formula	case	method	remark	result
SiI₃* decomposition to SiI₂* + I* on the Si termination of C49-TiSi₂(021) in the a < c < b cell setting	-	RPBE//rev-vdW-DF2	the surface itself rearranges; an adsorbate has partly split; DFT didn't follow the whole path; the saddle is mainly another motion than the bond's breaking	activation energy (Ea) relative to the adsorbed reactant state 0.06 eV
CH₂NH* → CH₂* + NH* on Mo(110)	-	RPBE//rev-vdW-DF2	-	activation energy (Ea) relative to the adsorbed reactant state 0.77 eV; Ea,app (from the gas-phase reactant) -1.00 eV
the reaction CH3C(O)CC(CH)O* → CH2C(O)CC(CH)O* + H* on Ir(211)	-	RPBE//rev-vdW-DF2	-	activation energy (Ea) relative to the adsorbed reactant state 0.91 eV
dissociation of adsorbed Al(CH₃CH(CH₃)O) into adsorbed Al and adsorbed CH₃CH(CH₃)O on the Al-terminated Al₃Ti(110) surface	-	optB88-vdW//rev-vdW-DF2	the same calculation in rev-vdW-DF2 missed its lab check	activation energy (Ea) relative to the adsorbed reactant state 0.52 eV
reaction Ru(EtCp)2* → Ru(EtCp)* + (EtCp)* on Ru(0001) precovered with 7.5 NH per nm²	periodic surface cell of 1.59 square nanometres	rev-vdW-DF2	this method missed its lab check on clean surfaces' barriers; a lower path, on which other bonds change too, may exist; the path may rise further; only an estimate, as no saddle converged	activation energy (Ea) relative to the adsorbed reactant state 2.25 eV; Ea,app (from the gas-phase reactant) 1.17 eV
formation of MoNCl₂* and HCl* from Mo(HCl)NCl₂* on the Mo/N-terminated (001) facet of β-phase Mo₂N	-	optB88-vdW//rev-vdW-DF2	the same calculation in rev-vdW-DF2 missed its lab check; a bond is so stretched that an adsorbate may be little more than its pieces	activation energy (Ea) relative to the adsorbed reactant state 0.07 eV
reaction Ir(cod)* → Ir* + cod* on Si-terminated IrSi(011) (axes b < a < c)	cod: 1,5-cyclooctadiene	r2SCAN+rVV10//rev-vdW-DF2	the same calculation in rev-vdW-DF2 missed its lab check; only an estimate, as no saddle converged	activation energy (Ea) relative to the adsorbed reactant state 2.96 eV
the reaction cyclo[C(CHC)CCCHCH]* → CCHCHC(C)CHC* on Rh(211)	-	rev-vdW-DF2	this method missed its lab check	activation energy (Ea) relative to the adsorbed reactant state 0.50 eV
reaction SiHOCH(CH2N(CH3)2)(CH3)* → SiOCH(CH2N(CH3)2)(CH3)* + H* on Ni/Si-terminated NiSi(010) (axes b < a < c)	-	rev-vdW-DF2	this method missed its lab check; the surface itself rearranges; the barrier may be too low, as DFT didn't follow the whole path	activation energy (Ea) relative to the adsorbed reactant state 0.63 eV
surface reaction CH₃CHCH_ads → CH₂CHCH_ads + H_ads on TiN(100), N/Ti termination	-	r2SCAN+rVV10//rev-vdW-DF2	the same calculation in rev-vdW-DF2 missed its lab check	activation energy (Ea) relative to the adsorbed reactant state 1.33 eV
the reaction AlBr3* → AlBr2* + Br* on Al-terminated Al3Ta(110)	-	rev-vdW-DF2	this method missed its lab check	activation energy (Ea) relative to the adsorbed reactant state 0.40 eV; Ea,app (from the gas-phase reactant) -2.04 eV
SiH₂OCH₃* → CH₃O* + SiH₂* on the Si-terminated ZrSi₂(021) surface (c < a < b)	-	r2SCAN+rVV10//rev-vdW-DF2	the same calculation in rev-vdW-DF2 missed its lab check	activation energy (Ea) relative to the adsorbed reactant state 0.86 eV
decomposition of adsorbed SiBrI to adsorbed SiBr and adsorbed I on the silicon-terminated (10-11) face of hexagonal MoSi₂	-	r2SCAN+rVV10//rev-vdW-DF2	the same calculation in rev-vdW-DF2 missed its lab check; the surface itself rearranges; the saddle has no imaginary mode on a rigid slab; the barrier may be too low, as DFT didn't follow the whole path	activation energy (Ea) relative to the adsorbed reactant state 0.28 eV